Computed values

La$_2$Mg$_5$Ag$_5$ [Pmmm] by DFT (r2SCAN) -> mean La Bader volume 26.7 Å3, mean Mg Bader volume 10.3 Å3, mean Ag Bader volume 33.2 Å3
Cd$_2$PAt [I$\bar{4}$2d] by r2SCAN+rVV10 -> mean Cd Bader volume 24.8 Å3, mean P Bader volume 29.9 Å3, mean At Bader volume 50.9 Å3
Ca$_2$YSe$_3$ [Immm] by r2SCAN+rVV10 -> mean Ca Bader volume 13.6 Å3, mean Y Bader volume 16.2 Å3, mean Se Bader volume 35.0 Å3
TbRe$_2$ [P6$_3$/mmc] by DFT (r2SCAN) -> mean Tb Bader volume 15.4 Å3, mean Re Bader volume 20.2 Å3
V3FeN [Cmcm] by DFT (r2SCAN) -> mean V Bader volume 10.2 Å3, mean Fe Bader volume 15.6 Å3, mean N Bader volume 9.6 Å3
CeNiGa$_6$ [P4/mmm] by DFT (r2SCAN) -> mean Ce Bader volume 21.8 Å3, mean Ni Bader volume 14.6 Å3, mean Ga Bader volume 17.5 Å3
NaPdInF$_6$ [P$\bar{3}$1c] by DFT (r2SCAN) -> mean Na Bader volume 8.5 Å3, mean Pd Bader volume 15.4 Å3, mean In Bader volume 11.4 Å3, mean F Bader volume 15.5 Å3
AgCu2Se3 [Cc] by DFT (r2SCAN) -> mean Ag Bader volume 21.7 Å3, mean Cu Bader volume 14.2 Å3, mean Se Bader volume 26.9 Å3
SrCaAg4 [Imm2] by DFT (r2SCAN) -> mean Sr Bader volume 19.9 Å3, mean Ca Bader volume 15.7 Å3, mean Ag Bader volume 27.6 Å3
ZrPd$_{12}$Cu$_6$ [R$\bar{3}$] by DFT (r2SCAN) -> mean Zr Bader volume 11.9 Å3, mean Pd Bader volume 15.8 Å3, mean Cu Bader volume 11.6 Å3
LaAgIn$_6$ [P4/mmm] by DFT (r2SCAN) -> mean La Bader volume 28.1 Å3, mean Ag Bader volume 22.2 Å3, mean In Bader volume 26.8 Å3
Sr$_2$Ca$_6$RhAu [Fm$\bar{3}$m] by DFT (r2SCAN) -> mean Sr Bader volume 40.3 Å3, mean Ca Bader volume 24.2 Å3, mean Rh Bader volume 82.0 Å3, mean Au Bader volume 73.1 Å3
Sc$_2$Ni$_3$Rh$_3$ [Pmmm] by DFT (r2SCAN) -> mean Sc Bader volume 9.2 Å3, mean Ni Bader volume 13.1 Å3, mean Rh Bader volume 17.4 Å3
Hf2ZrSb [Cmcm] by DFT (r2SCAN) -> mean Hf Bader volume 19.6 Å3, mean Zr Bader volume 18.4 Å3, mean Sb Bader volume 32.6 Å3
CaLa4S5 [I4/m] by r2SCAN+rVV10 -> mean Ca Bader volume 13.5 Å3, mean La Bader volume 22.5 Å3, mean S Bader volume 28.8 Å3
RaLaBr5 [C2/c] by r2SCAN+rVV10 -> mean Ra Bader volume 31.4 Å3, mean La Bader volume 21.0 Å3, mean Br Bader volume 35.2 Å3
Sr$_2$ZnRhO$_5$ [Cmc2$_1$] by DFT (r2SCAN) -> mean Sr Bader volume 15.6 Å3, mean Zn Bader volume 10.4 Å3, mean Rh Bader volume 11.8 Å3, mean O Bader volume 12.8 Å3
SrAu$_3$ [Pmmm] by DFT (r2SCAN) -> mean Sr Bader volume 18.7 Å3, mean Au Bader volume 27.1 Å3
Y$_4$CoRh$_3$ [P4/mmm] by DFT (r2SCAN) -> mean Y Bader volume 14.8 Å3, mean Co Bader volume 22.8 Å3, mean Rh Bader volume 25.6 Å3
CaLaSn [I4/mmm] by DFT (r2SCAN) -> mean Ca Bader volume 17.2 Å3, mean La Bader volume 28.7 Å3, mean Sn Bader volume 50.5 Å3
BaIrIn$_2$ [Cmcm] by DFT (r2SCAN) -> mean Ba Bader volume 27.4 Å3, mean Ir Bader volume 27.6 Å3, mean In Bader volume 25.2 Å3
HfSe$_5$ [Cmcm] by r2SCAN+rVV10 -> mean Hf Bader volume 12.6 Å3, mean Se Bader volume 28.3 Å3
Sc$_3$Mg$_2$Pd$_3$ [P6$_3$/mcm] by DFT (r2SCAN) -> mean Sc Bader volume 13.7 Å3, mean Mg Bader volume 6.1 Å3, mean Pd Bader volume 32.3 Å3
TlAgUSe$_3$ [Cmcm] by r2SCAN+rVV10 -> mean Tl Bader volume 29.6 Å3, mean Ag Bader volume 19.8 Å3, mean U Bader volume 20.6 Å3, mean Se Bader volume 30.2 Å3
Ni$_{12}$IrPt$_3$ [P4/mmm] by DFT (r2SCAN) -> mean Ni Bader volume 10.3 Å3, mean Ir Bader volume 16.2 Å3, mean Pt Bader volume 16.7 Å3
Ba$_2$Au$_3$ZnBi$_4$ [P$\bar{4}$m2] by r2SCAN+rVV10 -> mean Ba Bader volume 28.8 Å3, mean Au Bader volume 28.3 Å3, mean Zn Bader volume 19.8 Å3, mean Bi Bader volume 30.6 Å3
Sr8PtAgAu2 [P2/m] by DFT (r2SCAN) -> mean Sr Bader volume 30.5 Å3, mean Pt Bader volume 60.1 Å3, mean Ag Bader volume 63.1 Å3, mean Au Bader volume 63.9 Å3
Ba$_4$SrAl$_5$Sn [P$\bar{6}$m2] by DFT (r2SCAN) -> mean Ba Bader volume 30.3 Å3, mean Sr Bader volume 23.8 Å3, mean Al Bader volume 28.1 Å3, mean Sn Bader volume 62.6 Å3
MnPd$_7$Sb$_2$ [I4/mmm] by DFT (r2SCAN) -> mean Mn Bader volume 11.2 Å3, mean Pd Bader volume 17.9 Å3, mean Sb Bader volume 19.0 Å3
C$_{18}$H$_{32}$CdN$_6$O$_6$S$_2$ [P$\bar{1}$] by r2SCAN+rVV10 -> mean N Bader volume 12.9 Å3, mean H Bader volume 5.4 Å3, mean Cd Bader volume 16.3 Å3, mean C Bader volume 9.4 Å3, mean O Bader volume 16.6 Å3, mean S Bader volume 4.9 Å3
C$_{13}$H$_{10}$BrN$_3$ [P2$_1$] by r2SCAN+rVV10 -> mean C Bader volume 10.0 Å3, mean H Bader volume 6.6 Å3, mean N Bader volume 13.1 Å3, mean Br Bader volume 34.5 Å3
La$_4$Cu$_3$Sb$_8$ [P$\bar{4}$m2] by r2SCAN+rVV10 -> mean La Bader volume 22.7 Å3, mean Cu Bader volume 15.2 Å3, mean Sb Bader volume 31.8 Å3